Computed values

GdRhP [I41md]
functional: PBEsol+U+SOC
net magnetization: 2.37 μB/atom

FePdS2 [P-6m2, No. 187], under 16 GPa pressure
functional: PBEsol
remark: doubtful
net magnetization: 0.14 μB/atom

Fe2Ga2S5 [P-3m1, No. 164]
functional: r²SCAN+rVV10
remark: not the ground state
net magnetization: 0.89 μB/atom

MgNi2O3 [Immm, No. 71]
functional: r2SCAN
net magnetization: 0.67 μB/atom